When a neutral missing iron atom (VFe) in Ba3TiFe2O9 (P-3m1, #164) (30-atom cell) is calculated with LDA+U (remark: doubtful: the moment doesn't fit the electron count, so bands are partly filled on this k-mesh), the calculated energy gap between occupied and unoccupied states is 0.000 eV.
When MgZn2Sn5O8 (Pmm2) is calculated with hybrid DFT (HSE06) (remark: doubtful: it includes the strain energy of another functional's geometry), the ΔH_f is -1.31 eV per atom.